- WTaGe₂Si₂(110) slab (space group #123), film thickness 4.6 Å: HSE12s+SOC calculated E_g 0.00 eV
- TaMo2BC (space group Pmc21): rSCAN calculated E_g 0.00 eV
- V (space group #223): HSE06 calculated E_g 0.00 eV [experiment: V (Im-3m): band gap 0 eV (a metal, no gap)]
- Ir2Pt (space group Cmcm): HSE06 calculated E_g 0.00 eV
- Au₅Pd₄, (001) slab, t_film ≈ 12 Å, surface ∥ parent {100}_cubic, outermost Au → Zn: HSE06 calculated E_g 0.00 eV
- Pt5Au (space group P4/mmm), (110) surface, 7.9 Å film: HSE06 calculated E_g 0.00 eV
- Zn₃WZr₄ (space group #123): r2SCAN+SOC calculated E_g 0.00 eV
- Au₃Pt(110) slab (space group #47), film thickness 4.6 Å: r2SCAN calculated E_g 0.00 eV
- Ni4Si (space group I4/m), (110) surface, 3.8 Å film: HSEsol calculated E_g 0.00 eV
- Co₄Pt₄Mn (space group #139): r2SCAN calculated E_g 0.00 eV
- La2CoAg (space group P21/m), (010) surface, 4.5 Å film: HSE06 calculated E_g 0.00 eV
- In₂Pd₈La(010) slab (space group #2), film thickness 18.5 Å: HSE06 calculated E_g 0.00 eV
- MgCa₂PAs(100) slab (space group #36), film thickness 8.4 Å: r2SCAN+rVV10 calculated E_g 0.96 eV
- PtI₂Br (space group #15): mBEEF calculated E_g 0.53 eV
- MoCoNi2 (space group Cmcm), (001) surface, 8.3 Å film: TM calculated E_g 0.00 eV
- ZnFrI₃(010) slab (space group #36), film thickness 7.4 Å: HSE06 calculated E_g 4.30 eV
- Ba4SrMg3Si4 (space group Pm): evGW@r2SCAN (remark: doubtful) calculated E_g 0.22 eV
- SrGeN2 (space group P21/c): HSE12s+SOC calculated E_g 4.11 eV
- Zr2WVC4, (11-20) film, about 8 Å thick, with Hf for the outermost Zr: HSE06 calculated E_g 0.00 eV
- L12 Pt₃Zr(111) slab (space group #221), film thickness 6.9 Å: HSE12 calculated E_g 0.00 eV
- CdPo(110) slab (space group #216), film thickness 9.5 Å: HSE06 calculated E_g 1.36 eV
- BiTeSe4 (space group P-1): HSEsol calculated E_g 0.00 eV
- V3SiC (space group Cmcm), (110) surface, 8.6 Å film: HSE06 calculated E_g 0.00 eV
- Pd₂SrSi₂, (100) slab, about 8 Å thick, with zinc in place of the outermost palladium: HSE06 calculated E_g 0.00 eV